Calculated properties

r²SCAN gives MgZnO2(120) surface (Pna2_1) a surface formation energy of 1.30 J m⁻².